Calculated properties

Calculations on Ba<sub>i</sub><sup>0</sup> in BaPd<sub>2</sub>Cu<sub>3</sub> [P6/mmm] (36-atom cell, from the pure elements) with r²SCAN+SOC (remark: doubtful: it includes the strain energy of another functional's geometry) yield a formation energy of 2.18 eV. Calculations on a (010) slab of CdHg<sub>4</sub>ZnS<sub>6</sub> [Cm] (18.4 Å film) with HISS yield an ionization energy of 6.66 eV. With r²SCAN+D3(BJ), we obtain for a 2D sheet of VSnSSe<sub>3</sub> [Pm] (1 layer) a net magnetic moment of 0.18 μB/atom. With DFT (PBEsol), we obtain for Co3Ga4 [R-3m] a density of states within about 0.2 eV of the Fermi level of 0.711 states/eV per atom, a shear modulus (Hill average) of 77.31 GPa, a Young's modulus (Hill average) of 200.9 GPa, an elastic constant C11 of 288.8 GPa, an elastic constant C12 of 122.8 GPa and an elastic constant C13 of 97.44 GPa. Calculations on a (100) slab of ZrPd<sub>2</sub>Cu [I4/mmm] (7.9 Å film) with r²SCAN+rVV10 yield a surface energy of 2.35 J/m2. With PET-OMAD-S (machine-learned potential), we obtain for HfNbV<sub>2</sub>C<sub>4</sub> [R3m] a shear modulus (Hill average) of 170.6 GPa, a Young's modulus (Hill average) of 424.0 GPa, an elastic constant C11 of 501.1 GPa, an elastic constant C12 of 156.4 GPa, an elastic constant C13 of 175.6 GPa and an elastic constant C33 of 452.4 GPa. With DFT-LDA, we obtain for As substituting for N in Ba2NH [P-3m1] (1 in 9) (remark: doubtful: it includes the strain energy of another functional's geometry) a substitution energy of 0.50 eV. Calculations on Cs<sub>2</sub>CaSe<sub>2</sub> [Ibam] with r2SCAN meta-GGA yield a volume of 42.3 Å³/atom. Calculations on a neutral Hf-on-V antisite (site 2 of 2) in HfV6Ga6 [Immm] (26-atom cell, from the pure elements) with MS-B86bl (remark: doubtful: it includes the strain energy of another functional's geometry) yield a formation energy of 0.86 eV. Calculations on a (110) slab of MgTiZn<sub>2</sub> [Fm-3m] (8.9 Å film) with DFT (PBEsol) yield a work function of 4.42 eV. With r2SCAN meta-GGA, we obtain for a (110) slab of Co<sub>2</sub>NiAg [P4mm] (7.3 Å film) a density of states within about 0.2 eV of the Fermi level of 0.844 states/eV per atom, a spin polarisation near the Fermi level of -68.01 % and a largest spin moment on one atom of 2.008 μB. With r2SCAN meta-GGA, we obtain for a (100) slab of Pd<sub>7</sub>CuP<sub>2</sub> [I4/mmm] (7.8 Å film) a surface energy of 1.31 J/m2.